DFT results

formula	system	functional	remark	result
an interstitial H2 molecule in amorphous In-Ga-Zn oxide (In:Ga:Zn = 2:1:3)	mean over sites beside voids	DD-PBE0	a learned potential made the glass; not checked against measurements	lowest single-hop barrier (charge 0, from H2 to one H on metal and a hydroxyl) 0.51 eV; lowest single-hop barrier (charge 0, H2 moves to another place) 1.03 eV
a-In-Zn-O (In:Zn = 5:1) containing an H_i defect	site average	HISS	a learned potential made the glass; not checked against measurements	lowest single-hop barrier (charge +1, the proton moves to another O) 0.74 eV
two H at a single O vacancy site in Ga2O3 in the amorphous phase	site average	HSE06 (relaxed in HSE06)	a learned potential made the glass; not checked against measurements	lowest single-hop barrier (charge 0, from two H on metals to H2) 1.42 eV; lowest single-hop barrier (charge 0, H moves among the metals) 0.88 eV; lowest single-hop barrier (charge 0, from two H on metals to one H on metal and a hydroxyl) 1.39 eV
H at an interstitial site in a-InGaZnO4	site average	DD-PBE0	a learned potential made the glass; not checked against measurements	lowest single-hop barrier (charge +1, the proton moves to another O) 0.70 eV
V_O in a-In-Ga-Zn-O (In:Ga:Zn = 3:1:2)	site average	DFT (r2SCAN)	a learned potential made the glass; not checked against measurements	lowest single-hop barrier (charge +2, the vacancy moves) 0.59 eV
an O vacancy holding one H in amorphous Ga-Zn oxide (Ga:Zn = 1:1)	mean over sites	DFT (r2SCAN)	a learned potential made the glass; not checked against measurements	lowest single-hop barrier (charge +1, from H on metal to a hydroxyl) 1.39 eV; lowest single-hop barrier (charge +1, H moves among the metals) 1.86 eV
two H trapped at one O vacancy in amorphous In–Ga–Zn–O with an In:Ga:Zn cation ratio of 3:2:1	site average	DD-PBE0	a learned potential made the glass; not checked against measurements; in r2SCAN it would probably ionise first at some sites; a larger cell would probably lower r2SCAN's barrier at some sites	lowest single-hop barrier (charge 0, from two H on metals to H2) 1.37 eV
doubly H-occupied O vacancy in amorphous gallium zinc oxide (Ga/Zn = 2/1)	site average	HISS	a learned potential made the glass; not checked against measurements	lowest single-hop barrier (charge 0, H moves among the metals) 0.92 eV; lowest single-hop barrier (charge 0, from two H on metals to H2) 1.58 eV; lowest single-hop barrier (charge 0, from two H on metals to one H on metal and a hydroxyl) 2.00 eV
a-In-Zn-O (In:Zn = 1:1) containing an H_i defect	arithmetic mean of 6 sites, each with 1 In and 2 Zn adjacent to the hydroxyl group's O atom	hybrid DFT (HSE06)	a learned potential made the glass; not checked against measurements	lowest single-hop barrier (charge +1, the proton moves to another O) 0.68 eV
H_i in a-In-Ga-Zn-O (In:Ga:Zn = 2:2:1)	1-In environment, 3-site mean	hybrid DFT (HSE06)	a learned potential made the glass; not checked against measurements; in r2SCAN it would probably ionise first at some sites	lowest single-hop barrier (charge -1, H moves among the metals) 0.69 eV
interstitial H in amorphous In-Ga oxide (In:Ga = 1:2)	mean over sites	DD-PBE0	a learned potential made the glass; not checked against measurements	lowest single-hop barrier (charge +1, the proton moves to another O) 0.78 eV
O vacancy capturing one H in amorphous Ga-Zn-O (Ga:Zn = 1:5)	N = 6 sites, environment 1 Ga + 3 Zn, mean	hybrid DFT (HSE06)	a learned potential made the glass; not checked against measurements	lowest single-hop barrier (charge +1, from H on metal to a hydroxyl) 1.33 eV